AlBr on Al-terminated γ-TiAl(110) by rev-vdW-DF2 -> minimum adsorbate–surface Al–Ti distance 2.54 Å, nearest-neighbour distance from adsorbate Al to surface Al 2.83 Å, d(Al–Br) in the adsorbate 2.28 Å